Calculated properties

Q: What does DFT (PBE) give for Zr₂Ba₃O₇ [I4/mmm, #139]?
A: The computed largest energy gap near the Fermi level is 3.226 eV and the computed E_gap (HOMO-LUMO) is 3.226 eV.

Task: estimate the PBE+D3(BJ) result for the In_Cd defect in CdK₂SiSe₄ [I4̄, #82] (1 in 4).
Answer: computed largest energy gap near the Fermi level 1.278 eV and computed E_gap (HOMO-LUMO) 0.000 eV

Q: What does r²SCAN+SOC give for Hf3Zr [Pmm2]?
A: The formation energy from the elements is 0.00 eV per atom.

Task: estimate the DFT-LDA result for the (010) face of Al₂Ni₂CoTi [Amm2, #38] (8.3 Å film) (remark: doubtful: it includes the strain energy of another functional's geometry).
Answer: surface energy γ 2.17 J m-2

In the lab, Sb (rhombohedral, R-3m) shows a work function of 4.6 eV.
Q: What does DFT (PBE) give for the (101̄1) face of rhombohedral Sb [R3̄m, #166] (14.4 Å film)?
A: The work function is 4.47 eV.

Q: What does r2SCAN meta-GGA give for Cd substituting for Al in In5AlP5As [P3m1] (1 in 4)?
A: The computed largest energy gap near the Fermi level is 1.032 eV and the computed E_gap (HOMO-LUMO) is 0.000 eV.

Task: estimate the r²SCAN+D3(BJ)-ATM result for the (112̄0) face of Cd₄CsP₃ [R3̄m, #166] (8.7 Å film).
Answer: surface energy γ 0.55 J m-2

Task: estimate the DFT (PBE) result for Ge₃SiO₈ [P2/m, #10].
Answer: conduction-band effective mass 0.27 m_0

Q: What does SevenNet-0 (machine-learned potential) give for GeSi₄C [Imm2, #44] (remark: doubtful: it relaxed to a cell whose proportions differ from the given one's by over 8%)?
A: The B_0 is 100 GPa.

Task: estimate the DFT (PBE) result for a two-dimensional crystal of PbBr₂.
Answer: length of lattice vector a 4.490 angstrom and geometric thickness (center to center of the outermost atoms) 3.328 angstrom

Q: What does DFT (PBE) give for the (100) face of ZnYAsO [P4/nmm, #129] (7.9 Å film)?
A: The surface energy γ is 0.84 J m-2.

Q: What does MACE-MPA-0 (machine-learned potential) give for the Oᵢ (q = 0) defect in Ga₂BAl₃N₆ [P31m, #157] (36-atom cell, from the pure elements)?
A: The E_form is 1.28 eV.

Q: What does DFT (PBE) give for Zn₃Pb₂BaO₆ [C2, #5]?
A: The mass density is 7.018 g/cc, the average nearest-neighbor distance ⟨d_NN⟩ is 2.100 angstrom, the length of lattice vector a is 10.01 angstrom, the unit-cell edge length b is 5.720 angstrom, the c is 6.975 angstrom and the conventional unit cell angle β is 90.83 °.

Q: What does DFT (PBEsol) give for K substituting for Rb in RbCd4As3 [R-3m] (1 in 4)?
A: The length of lattice vector a is 4.471 angstrom, the c is 36.49 angstrom, the mean dopant–neighbour distance over the 12 closest atoms is 3.682 angstrom and the change in average atomic volume is -0.653 %.

Task: estimate the DFT (PBEsol) result for LaSr₃Si₈ [C222, #21].
Answer: density of states within about 0.4 eV of the Fermi energy 0.291 states/eV per atom

Q: What does DFT (PBE) give for the As_Si defect (site 3 of 3) in Ni₄CoSi₁₀ [I4/mmm, #139] (5% As)?
A: The density of states within about 0.4 eV of the Fermi energy is 0.279 states/eV per atom.

Q: What does PBE+rVV10L give for Pd₂Se₃S [P2₁, #4] (remark: doubtful: it includes the strain energy of another functional's geometry)?
A: The formation energy from the elements is -0.26 eV per atom.

Task: estimate the DFT-LDA result for the (112̄0) face of Ga₂InSbAs₂ [P3m1, #156] (6.3 Å film).
Answer: VBM depth below vacuum 5.00 eV

Q: What does PET-MAD-S 1.6 (machine-learned potential) give for Ga substituting for Si in Co4SiGe3 [R3] (1 in 4)?
A: The ΔE_sub is 0.33 eV.

Task: estimate the rev-vdW-DF2 result for the (100) face of PbPd₂Y₂ [P4/mbm, #127] (11.6 Å film) (remark: doubtful: it includes the strain energy of another functional's geometry).
Answer: surface energy γ 1.33 J m-2

Q: What does PW91 give for MgVPBr [P4/mmm]?
A: The maximum local spin moment is 2.724 μ_B.

Task: estimate the PBE+D3(BJ) result for LaLuTe₆ [Amm2, #38].
Answer: average volume per atom 29.7 Å³ per atom

Q: What does PBE+D3(BJ) give for Ga₂AlInAs₂BiSb [Pm, #6] (remark: doubtful: it includes the strain energy of another functional's geometry)?
A: The ΔE_mix vs. Pm Ga₂AlInAs₂Sb₂ and Pm Ga₂AlInAs₂Bi₂ is 4.700 meV/atom.

Task: estimate the r2SCAN meta-GGA result for a two-dimensional crystal of TiS₂ [P3̄m1, #164] (3 layers) (remark: doubtful).
Answer: work function 5.93 eV

Task: estimate the DFT (PBEsol) result for the (010) face of GaIn₃As₄ [Cm, #8] (4.2 Å film).
Answer: CBM depth below vacuum 3.61 eV

Q: What does PBE+D3(BJ) give for the Zr_Ti (q = 0) defect in TiZrS₄ [P3̄m1, #164] (24-atom cell)?
A: The mean outward relaxation of the nearest neighbours around the defect is 0.093 angstrom and the maximum host-atom displacement Δr_max is 0.093 angstrom.

Task: estimate the r2SCAN meta-GGA result for the (311) face of Sn [Fm3̄m, #225] (8.6 Å film).
Answer: average nearest-neighbor distance ⟨d_NN⟩ 3.062 angstrom, slab thickness d between the centres of the outermost atoms 6.303 angstrom and minimum nearest-neighbour distance 2.966 angstrom

Q: What does DFT (PBEsol) give for Ti2N [R-3m]?
A: The computed electronic band gap is 0.00 eV.

Task: estimate the DFT (PBEsol) result for the Va_Si (q = 0) defect (site 2 of 2) in tr6-CaSi₂ (24-atom cell, Ca-rich).
Answer: E_form 1.75 eV

Experiment gives CsCl (Pm-3m) an ionisation energy of 7.71 eV (photoelectric threshold).
Task: estimate the DFT (PBEsol) result for the (110) face of B1 CsCl (12.2 Å film).
Answer: VBM depth below vacuum 5.52 eV

Q: What does SevenNet-0 (machine-learned potential) give for the (10-10) surface of Fe2Si [P-3m1] (13.6 Å film)?
A: The surface energy γ is 1.74 J m-2.

Q: What does DFT-LDA give for a two-dimensional crystal of MoHfW₂S₄Se₄ [Pm, #6] (1 layer)?
A: The work function is 5.89 eV.